First-principles data

Q: What does DFT-r2SCAN give for GeSi9 (space group Cm, No. 8)?
A: The lattice constant a is 6.686 angstrom, the b is 3.860 angstrom and the unit-cell edge length c is 15.91 angstrom.